According to PET-MAD-S 1.6 (machine-learned potential), LiTaIrAl (space group No. 216) has a formation enthalpy of -0.65 eV atom⁻¹. According to optPBE-vdW, Hf₃Zr₂S₈Te₂ (space group No. 8) has a DOS near EF (about ±0.4 eV) of 0.156 states/eV per atom. At the PBEsol level, YTlSeTe (space group No. 187) shows a CBM effective mass of 0.70 m0. At the SCAN0 level, Bi₄As₄Se₈TeS₃ (space group No. 6) shows a computed band gap of 1.18 eV. According to HSE12s, the (100) surface of ZrTaCoSi2 (space group I-4m2) (3.8 Å film) has a largest local spin magnetic moment μ_spin of 1.950 μ_B. At the r²SCAN level, SrAgZnSi2 (space group I-4m2) shows a lattice constant a of 4.318 angstrom, a lattice parameter c of 10.49 angstrom, a density of 5.382 g/cm3, an average nearest-neighbor distance of 2.640 angstrom and a shortest interatomic distance of 2.367 angstrom. According to N12, a substitutional Ru impurity at the Cu site (Ru_Cu) in chalcopyrite CuGaSe₂ (1-in-10 replacement) has a net μ_spin per cell of 2.926 μ_B and a largest local spin magnetic moment μ_spin of 1.773 μ_B. At the MS0 level, a neutral Cs vacancy in Cs2BiF6 (space group P-3m1) (27-atom cell, from the pure elements) (remark: doubtful: it includes the strain energy of another functional's geometry) shows a formation energy E_f of 4.96 eV. According to PBEsol, a neutral vacant Co site (Va_Co) in WMoIr₃Co₃ (space group No. 187) (24 atoms per supercell) (remark: doubtful) has a net μ_spin per cell of 3.001 μ_B. According to PBEsol, Hf₆CoZn₂ (space group No. 189) has an elastic stiffness coefficient c33 of 180.2 GPa, an elastic stiffness coefficient c44 of 41.91 GPa and a ν (Hill average) of 0.333. According to PBEsol, Se substituting for Br (1-fold site) in Rb2TeBr6 (space group I4/m) (1 in 24) has a substitutional energy of 2.29 eV. At the vdW-DF level, a (0001)-oriented surface of Sr₃MnN₃ (space group No. 176) (7.8 Å slab) (remark: doubtful: it includes the strain energy of another functional's geometry) shows a surface energy per unit area of 0.75 J/m2. According to SOGGA, a substitutional Zn impurity at the Si site (Zn_Si) (site 1 of 2) in alpha-Si₃N₄ (1-in-12 replacement) (remark: doubtful: the moment doesn't fit the electron count, so bands are partly filled on this k-mesh) has a net μ_spin per cell of 1.531 μ_B and a largest local spin magnetic moment μ_spin of 0.273 μ_B. At the HISS level, a substitutional Ni impurity at the Co site (Ni_Co) in LaCoC₂ (space group No. 38) (1-in-8 replacement) shows a DOS near EF (about ±0.4 eV) of 0.124 states/eV per atom. According to r2SCAN+SOC, a substitutional Te impurity at the As site (Te_As) (site 4 of 4) in Ga₃Al₂PAs₄ (space group No. 1) (1-in-12 replacement) (remark: doubtful: it includes the strain energy of another functional's geometry) has a substitutional energy of 1.46 eV. According to optB88-vdW, Bi₄SnSiO₁₀ (space group No. 8) has a CBM effective mass of 0.65 m0. At the r²SCAN level, a (112̄0)-oriented surface of Au₃AgZn₄ (space group No. 166) (6.6 Å slab) shows a workfunction of 4.67 eV. At the r²SCAN level, a (101̄1)-oriented surface of Sr₂Ca₂Zn₃ (space group No. 166) (8.9 Å slab) shows an average nearest-neighbor distance of 3.097 angstrom, a film thickness (nucleus to nucleus) of 7.593 angstrom and a shortest interatomic distance of 2.981 angstrom. According to LDA, RhCu₂Al₃ (space group No. 164) has a DOS near EF (about ±0.4 eV) of 0.251 states/eV per atom. At the HSE06 level, a neutral As-on-P antisite (next to 4 Ga) in InGaPAs (space group P-4m2) (32-atom cell) shows a computed largest Eg near the Fermi energy of 1.171 eV and a computed energy gap between occupied and unoccupied states of 1.171 eV. At the PBEsol level, neutral Zr on the La site (Zr_La) in La₂ZrPd₉ (space group No. 123) (24-atom cell, μi = μi(pure element)) shows a formation energy E_f of -0.12 eV. According to r²SCAN, a (110)-oriented surface of Zr₅RuFe₄ (space group No. 123) (4.5 Å slab) has a workfunction of 3.71 eV. According to PBEsol, a (100)-oriented surface of YbVO₄ (space group No. 141) (10.5 Å slab) has a surface energy per unit area of 0.60 J/m2. According to GW (G0W0 from r2SCAN), a neutral S vacancy in Hg6S2Se3Te (space group P-4m2) (24-atom cell) has a computed largest Eg near the Fermi energy of 0.836 eV and a computed energy gap between occupied and unoccupied states of 0.836 eV.